Simulation summary

tetragonal Cu$_{2}$HgO$_{4}$ (I4$_{1}$/amd, No. 141) by r²SCAN → volume 12 Å³ per atom